LiAg3Se2 (space group C2/m, #12) | DFT (PBEsol) | average nearest-neighbor distance around Li (CN = 18) 3.553 Å